{"formula": "ordered MoS₀.₅SeTe₀.₅", "sg": "No. 31", "case": "neutral vacancy on the Mo sublattice (next to 3 S and 3 Se), 24-atom host supercell, chemical potentials taken from the elemental phases", "xc": "r²SCAN+rVV10", "ΔEf [eV]": 5.41}
{"formula": "Ca₆SnO₈", "sg": "No. 225", "case": "P on the O site (6-fold site), 1 in every 16 substituted", "xc": "mTASK", "theoretical widest band gap in the vicinity of the Fermi level [eV]": 3.888, "theoretical gap between the highest occupied and lowest unoccupied levels [eV]": 0.000}